DFT results

crystal  space group  method  remark  formation energy from the elements [eV/atom]
Sc2Co3In  P6_3/mmc, hexagonal  PET-OMat-S (machine-learned potential)  doubtful: it relaxed to a cell whose proportions differ from the given one's by over 8%  -0.25
sodium bismuth disulfide (NaBiS2)  R3m, rhombohedral  WC  -  -0.75
Zr6OsNi  I4/mmm, tetragonal  PBEsol  -  -0.24
InAlTe3  Pm-3m, cubic  HSE06  doubtful: it includes the strain energy of another functional's geometry  0.04
ordered Ga0.5Al0.5N  Cm, monoclinic  LDA  doubtful: it includes the strain energy of another functional's geometry  -1.20
Cs2NaLaF6  I4/m, tetragonal  r2SCAN  -  -3.53
Fe2TlS2  I4/mmm, tetragonal  RPA@r2SCAN  -  -0.41
C4H6N6S3  C2/c  PBEsol+D3(BJ)  doubtful: it includes the strain energy of another functional's geometry  -0.17